First-principles data

When Sn substituting for Mn (4-fold site) in LaMn7O12 (Im-3) (1 in 14) is calculated with vdW-DF-C09, the density of electronic states g(E) within roughly 0.4 eV on either side of the Fermi level is 0.409 states/eV per atom, the spin polarisation of the electronic states near the Fermi level is -16.07 %, the net spin magnetization integrated over the cell is 51.89 μ_B and the maximum local spin moment is 3.884 μ_B.